Computed values

r2SCAN with spin–orbit coupling run on HfCoAs (Pnma, #62), r2SCAN structure, axes b < a < c (remark: its Fermi surface is small, so slight doping could change this greatly) finished: Sharvin conductance per unit area through the (001) plane = 0.0325 ×10¹⁵ S/m², Sharvin conductance per unit area through the (100) plane = 0.0305 ×10¹⁵ S/m², Sharvin conductance per unit area through the (010) plane = 0.0460 ×10¹⁵ S/m², Sharvin conductance per unit area through the (110) plane = 0.0430 ×10¹⁵ S/m², Sharvin conductance per unit area through the (101) plane = 0.0343 ×10¹⁵ S/m², Sharvin conductance per unit area through the (011) plane = 0.0442 ×10¹⁵ S/m²
HSE06 + one-dimensional multiphonon theory run on baddeleyite-type HfO2, Ti_i center, net spin 1 μB at charge +1 and 0 μB at charge 0 (remark: the spin is unsure; near or past the s-wave limit, so it only shows fast capture; such values missed their lab check badly, and real capture can be far faster) finished: direct multiphonon-emission cross section for conduction-band electron capture at 300 K, q = +1 = 8.6e-13 cm², direct multiphonon-emission cross section for conduction-band electron capture at 150 K, q = +1 = 1.8e-12 cm², direct multiphonon-emission cross section for conduction-band electron capture at 450 K, q = +1 = 5.2e-13 cm², direct multiphonon rate coefficient for electron capture at T = 300 K into the defect with initial charge q = +1 = 8e-06 cm³/s, Ea of the electron capture cross section around 300 K, defect initially in charge state +1 = -0.03 eV
HSE06 on r2SCAN geometries run on amorphous Ga2O3, Ga atom (neighbours O at 1.85, 1.85, 1.88 and 1.89 Å; nearest metal Ga at 2.97 Å; 5.01 Å from the defect) at an O vacancy holding one H (charge 0; as H on metal; the missing O was bonded to 3 Ga; nearest metals Ga at 1.7 Å, Ga at 1.9 Å, Ga at 2.5 Å, Ga at 3.3 Å and Ga at 3.3 Å) (remark: not checked against measurements; a learned potential made the glass; this method's Ga and In couplings were 30 to 70% too small in two measured radicals; the isotropic part lacks core polarization; this form is never the stable one in HSE06) finished: A_iso(⁶⁹Ga) = 105 MHz, ⁶⁹Ga hyperfine tensor principal component with the smallest absolute value = 101 MHz, principal value of A(⁶⁹Ga) with the second-largest magnitude = 101 MHz, largest-magnitude principal value of the ⁶⁹Ga hyperfine tensor = 112 MHz
r2SCAN with spin–orbit coupling run on TaMoN (P4/nmm) (remark: not checked against measurements; the lattice has imaginary phonons at 295 K in one or more functionals) finished: a-axis ρ₀λ figure of merit in the constant-mean-free-path approximation = 9.66 ×10⁻¹⁶ Ω m², ρ₀λ product along c (constant mean free path approximation) = 94.1 ×10⁻¹⁶ Ω m², direction-averaged ρ₀λ product (constant mean free path approximation) = 13.8 ×10⁻¹⁶ Ω m²
r2SCAN-D4//PBE0-D3(BJ) run on gas-phase reaction Mg(acac)2 → Mg(acac) + acac, acac: acetylacetonato (remark: not checked against measurements) finished: bond dissociation enthalpy at 298 K = 513.2 kJ mol⁻¹
r²SCAN run on amorphous phase of InGaZnO4 (270 K/ps quench), Zn atom (bonded to 4 O at 1.93 to 2.10 Å), defect-free, quenched sample 4 (remark: such values missed their lab check; a learned potential made the glass) finished: C_Q(⁶⁷Zn) = 25.9 MHz, η (EFG) = 0.33
r2SCAN+rVV10 run on Pd cluster with 2 atoms on H-covered Si(111), at one H per top Si atom, lowest form found, including any reaction with the surface (remark: this method missed its lab check; it reacts with the surface, and a lower structure may well be missing; this method wrongly makes the bulk metal magnetic) finished: formation energy per atom with respect to bulk metal = 0.84 eV
ωB97M-V//ωB97X-D3(BJ) run on polar dissociation of an isolated GeH3(OH) molecule to GeH3⁺ and OH⁻ by electron impact (remark: not checked against measurements) finished: thermochemical threshold at 0 K = 10.39 eV
ωB97M(2)//ωB97M-V run on gas-phase reaction B(iBu)3 → BH(iBu)2 + Me2C=CH2 (remark: the same calculation in ωB97M-V missed its lab check) finished: ΔH‡ (298 K), one step = 115.8 kJ mol⁻¹
HSE06 on r2SCAN geometries run on amorphous In-Zn oxide (In:Zn = 5:1), O atom (bonded to 3 In and 1 Zn at 2.06 to 2.16 Å), defect-free, quenched sample 1 (remark: such values missed their lab check; a learned potential made the glass) finished: ¹⁷O quadrupole coupling constant (C_Q) = -2.13 MHz
transition-state theory on rev-vdW-DF2//r2SCAN+rVV10 run on pristine Ru(0001), reaction Hf(NMe2)4 → C8H23HfN4* + H* (by C-H scission; Hf(NMe2)4 = tetrakis(dimethylamido)hafnium) at a full inhibitor layer of CF3COOH (bound by CF3COOH → C2O2F3* + ½ H2; 6.3 per nm²), less one molecule per cell,, 1.57 nm² cell, gas at 10 Pa (remark: not checked against measurements; assumes that the H is carried off; the adsorbed precursor is ionized, so this holds only at about one per cell; with estimated vibrations) finished: log10 of the site-normalized net reaction rate in s⁻¹ at 150 °C, with competing channels neglected = -12.8, log10 of the site-normalized net reaction rate in s⁻¹ at 250 °C, with competing channels neglected = -11.6, log10 of the site-normalized net reaction rate in s⁻¹ at 350 °C, with competing channels neglected = -10.8
ωB97X-D3(BJ) run on the gas-phase reaction Mo(cyclo[CH2CHCHCHCHCHCH])(CO)2 + HOSiH2OSiH2OH → MoH(cyclo[CH2CHCHCHCHCHCH])(OSiH2OSiH2OH)(CO)2, second reactant: a molecular model of a pair of neighbouring silanols; surface modeled: silica finished: q_Hirshfeld(Mo) in the first reactant = 0.37 e, H–O bond length (reacting bond, second reactant) = 0.97 angstrom, Mayer bond index for the H-O bond that reacts in the second reactant = 0.93
ωB97X-D3(BJ) run on transition state of the gas-phase abstraction Pt(CH3)2(cod) + CH3 → Pt(cyclo[CH2CH2CHCHCH2CHCHCH])(CH3)2 + CH4, doublet path; cod: 1,5-cyclooctadiene finished: breaking C–H bond length = 1.28 angstrom, C-H Mayer bond order (breaking bond) = 0.56, bond-forming C···H distance = 1.44 angstrom, Mayer bond order between the bond-forming C and H atoms = 0.48
B2GP-PLYP-D3(BJ)//ωB97X-D3(BJ) run on gaseous Rh(NO), name: nitrosylrhodium (remark: not checked against measurements) finished: first adiabatic ionization energy = 8.29 eV, VEA = 0.80 eV
PBE0-D3(BJ)/SMD//B3LYP-D4 run on Ge(OH)2F–SiH3 + H2O (aqueous Ge–Si cleavage, SiGe cluster model), 3 further explicit waters, in pure water, an alternative to the lowest path found, associative path (remark: this method missed its lab check; the vibrations don't confirm a saddle; ωB97M-V's barriers for Ge and SiGe are far above those from measured etch rates) finished: maximum Gibbs energy rise from the reactants or any minimum to a later transition state at 25 °C = 177.8 kJ mol⁻¹
transition-state theory on r2SCAN+rVV10 run on amorphous Al2O3 surface with an OH density of 7.2 nm⁻², reaction Mo(MeCp)(CO)2(NO) → Mo(MeCp)(CO)(NO)* + CO (Mo(MeCp)(CO)2(NO) = dicarbonyl(methylcyclopentadienyl)(nitrosyl)molybdenum) at a full inhibitor layer of (dimethylamino)trimethylsilane (bound by SiMe3(NMe2) + H* → SiC3H9* + C2H7N; 2.7 per nm²), less one molecule per cell,, 1.11 nm² cell, gas at 10 Pa (remark: not checked against measurements; from a constrained structure, not a true saddle; one patch of a glass that a learned potential made; the slab has a lower form; the true top may be higher; with estimated vibrations) finished: Arrhenius activation energy of the surface reaction starting from the adsorbed state at 250 °C = 0.81 eV, log₁₀ of the Arrhenius prefactor for the surface reaction starting from the adsorbed state, in s⁻¹, at 250 °C = 13.1, lg(k/s⁻¹) for the reaction starting from the adsorbed state, 250 °C = 5.3, log10 of the back-reaction rate constant in s⁻¹ at 250 °C = 6.6, log10 γ (γ = reaction probability per collision) at 250 °C = -6.5